DFT results

Compound	Space group	Case	Method	Remark	Result
intermetallic LaNi₃PtIn₆	Amm2	-	AM05	-	DOS near E_F (about ±0.4 eV) 0.462 states/eV per atom
Au₃CuNi₂Pt₆Co₄	P1	-	hybrid DFT (HSE06)	-	DOS near E_F (about ±0.4 eV) 0.301 states/eV per atom; degree of spin polarisation around E_F -18.58 %; largest atomic spin magnetic moment 2.284 Bohr magnetons
barium iron platinum phosphide (BaFePtP₂)	F222	-	DFT (r2SCAN)	-	DOS near E_F (about ±0.4 eV) 0.530 states/eV per atom; G_H 37.26 GPa; isotropic Young's modulus in the Voigt–Reuss–Hill (VRH) scheme 95.96 GPa; highest Γ-point phonon frequency of the simulation cell 377.1 cm^-1; largest atomic spin magnetic moment 2.624 Bohr magnetons; ν_VRH 0.287
Ti5Co6Cu	Immm	-1.5% uniaxial strain along [001]	DFT-PBEsol	-	DOS near E_F (about ±0.4 eV) 0.886 states/eV per atom; ΔE vs. the undeformed cell 0.922 meV atom⁻¹; uniaxial stress (tension positive) -1.687 GPa
RhRu₃Y₂B₄C₂	C222	-	vdW-DF-cx	doubtful: the average over energy may be far from the value at the Fermi level itself, and can even change the other way	DOS near E_F (about ±0.4 eV) 0.693 states/eV per atom
barium gold phosphide (Ba₂Au₃P₃)	Immm	-	hybrid DFT (HSE06)	-	DOS near E_F (about ±0.4 eV) 0.247 states/eV per atom
intermetallic Ta₆CrOsRu₄	Immm	at 3 GPa	DFT-PBEsol	-	DOS near E_F (about ±0.4 eV) 0.865 states/eV per atom
La4CoRh5Sn4	Pm	-	hybrid DFT (HSE06)	doubtful: the average over energy may be far from the value at the Fermi level itself, and can even change the other way	DOS near E_F (about ±0.4 eV) 0.509 states/eV per atom
intermetallic RuMn	P4/mmm	-	rMS-RPBEl	-	DOS near E_F (about ±0.4 eV) 1.128 states/eV per atom; largest atomic spin magnetic moment 2.430 Bohr magnetons
V2RuIrRh8	C2/m	-	mBEEF	-	DOS near E_F (about ±0.4 eV) 0.877 states/eV per atom
C14 Laves phase Cr₂Ti	-	at 6 GPa	DFT (r2SCAN)	-	DOS near E_F (about ±0.4 eV) 0.653 states/eV per atom
intermetallic CoPt₄Cu₃	I4/mmm	-	PBEsol+SOC	-	DOS near E_F (about ±0.4 eV) 1.025 states/eV per atom; largest atomic spin magnetic moment 1.921 Bohr magnetons; maximum absolute m_orb over all atomic sites 0.073 Bohr magnetons
Ir₄Ca₄Si₃Ge	R3	-	HSE12s	-	DOS near E_F (about ±0.4 eV) 0.475 states/eV per atom
intermetallic Ru₂CuAl₆	C2/c	-0.5% uniaxial strain along [010]	DFT-PBEsol	-	DOS near E_F (about ±0.4 eV) 0.472 states/eV per atom; ΔE vs. the undeformed cell 0.115 meV atom⁻¹; uniaxial stress (tension positive) -0.468 GPa
Sb₃Ga₃N₅As	P3m1	at 1 GPa	HSE06+D3(BJ)	-	DOS near E_F (about ±0.4 eV) 0.155 states/eV per atom
tungsten silver selenide (W₆AgSe₈)	R3̄	-	GFN1-xTB (tight binding)	-	DOS near E_F (about ±0.4 eV) 0.592 states/eV per atom
IrIn2	Fddd	-1.5% biaxial strain in the (001) plane	r2SCAN+SOC	-	DOS near E_F (about ±0.4 eV) 0.516 states/eV per atom
RuTiZrPb₃O₉	Amm2	+2.4% biaxial strain in the (100) plane	PBEsol+U	-	DOS near E_F (about ±0.4 eV) 0.229 states/eV per atom; degree of spin polarisation around E_F -33.15 %; largest atomic spin magnetic moment 1.169 Bohr magnetons
intermetallic Zr₄NiGa	P4/mcc	at 12 GPa	DFT (r2SCAN)	-	DOS near E_F (about ±0.4 eV) 1.041 states/eV per atom
manganese diphosphide (MnP₂)	P6/mmm	-	DFT-PBEsol	not the ground state	DOS near E_F (about ±0.4 eV) 0.838 states/eV per atom; largest atomic spin magnetic moment 2.809 Bohr magnetons
tantalum tungsten tin sulfide (Ta₂WSnS₈)	Cm	-	r2SCAN+D3(BJ)	-	DOS near E_F (about ±0.4 eV) 0.336 states/eV per atom
TaPd₃TeSe₇	Pm	-2.4% uniaxial strain along [001]	mBEEF	-	DOS near E_F (about ±0.4 eV) 0.399 states/eV per atom
intermetallic Ti₃Ru₂Ir	I4/mmm	+2.4% biaxial strain in the (001) plane	optPBE-vdW	-	DOS near E_F (about ±0.4 eV) 0.941 states/eV per atom
intermetallic Zr₂Sn	Pnma	-	DFT-PBEsol	-	DOS near E_F (about ±0.4 eV) 0.868 states/eV per atom; ΔE relative to I4/mcm -49.20 meV atom⁻¹